| Formula | Space group | System | Theory | Remark | Surface energy γ [J m⁻²] |
|---|---|---|---|---|---|
| Sc5Cu4Al(110) | P4/mmm, No. 123 | 9.1 Å slab | r2SCAN meta-GGA | - | 1.41 |
| SrCaAu2Ga2 | P-3m1 | (11-20) surface, 6.8 Å film | r2SCAN meta-GGA | - | 1.03 |
| NiAs-type PdTe(10-10) | - | 14.4 Å slab | SCAN+rVV10 | - | 0.67 |
| KCN | Pmmn | (001) surface, 5.3 Å film | PBEsol+D3(BJ) | doubtful: it includes the strain energy of another functional's geometry | 0.36 |